## SrZrP₂ in No. 166
r2SCAN+rVV10 results
bulk modulus: 83 GPa

## ZrTe₄ in No. 124
DFT (r2SCAN) results
bulk modulus: 29 GPa

## CeIrAsN in No. 129
DFT (r2SCAN) results
bulk modulus: 106 GPa

## BiInTe in P-3m1
r2SCAN+rVV10 results
bulk modulus: 24 GPa

## Sc₃AlC₄ in No. 71
DFT-PBEsol results
bulk modulus: 174 GPa

## AgAlSnTe₄ in No. 82
r2SCAN+rVV10 results
bulk modulus: 30 GPa

## Zr2V2C3 in C2/m
DFT-PBEsol results
bulk modulus: 209 GPa

## ScHf5N4 in C2/m
DFT-PBEsol results
bulk modulus: 200 GPa

## Sr₃Ga₂ in No. 15
r2SCAN+rVV10 results
bulk modulus: 29 GPa

## KNa₂ErI₆ in No. 5
r2SCAN+rVV10 results
bulk modulus: 12 GPa

## MoRu2 in C2/m
DFT (r2SCAN) results
bulk modulus: 306 GPa

## Hf₂VTe₂ in No. 139
r2SCAN+rVV10 results
bulk modulus: 53 GPa

## cubic Laves phase SrPd2 in Fd-3m
DFT (r2SCAN) results
bulk modulus: 91 GPa

## LaCu₂Si₂ in No. 139
DFT (r2SCAN) results
bulk modulus: 113 GPa

## β-SnF2 in P212121
r2SCAN+rVV10 results
bulk modulus: 20 GPa
expt.: SnF2 (monoclinic, C2/c): bulk modulus 17.19 GPa (single crystal, 293 K, adiabatic, Hill average of single-crystal constants, ultrasonic pulse)

## TmCuAl in P-62m
DFT (r2SCAN) results
bulk modulus: 95 GPa

## PrIr₂Zn₄ in No. 136
r2SCAN+rVV10 results
bulk modulus: 129 GPa

## Cs3Co(NO2)6 in Fm-3
r2SCAN+rVV10 results
bulk modulus: 25 GPa

## SrAgAs in No. 194
DFT (r2SCAN) results
bulk modulus: 55 GPa

## Ho₈Cr₇TeO₃₂ in No. 23
r2SCAN+U results
bulk modulus: 142 GPa

## Ag₈Cd₄Sn₃ReSe₁₂S₄ in No. 8
r2SCAN+rVV10 results
bulk modulus: 54 GPa

## Ni₇Ge₄ in No. 44
DFT (r2SCAN) results
bulk modulus: 179 GPa

## NaCa3VN4 in P-1
DFT (r2SCAN) results
bulk modulus: 86 GPa

## Li2ZrI6 in P-31m
r2SCAN+rVV10 results
bulk modulus: 15 GPa

## Ca₃GaN₃ in No. 176
DFT (r2SCAN) results
bulk modulus: 88 GPa

## Pt5ZnP in P4/mmm
DFT (r2SCAN) results
bulk modulus: 233 GPa

## Cs₂LiTbCl₆ in No. 225
DFT (r2SCAN) results
bulk modulus: 23 GPa

## MgPd₆In in No. 107
DFT (r2SCAN) results
bulk modulus: 152 GPa

## Ti₅TaN₆ in No. 12
DFT (r2SCAN) results
bulk modulus: 303 GPa

## Hg₂BeTe₃ in No. 44
r2SCAN+rVV10 results
bulk modulus: 48 GPa

## KGe₃As₃ in No. 62
DFT (r2SCAN) results
bulk modulus: 21 GPa

## Sb4Te2Se in R-3m
r2SCAN+rVV10 results
bulk modulus: 33 GPa